When Bi2TiO5 (Cmc21) is calculated with r²SCAN, the volume is 15.1 Å^3/atom.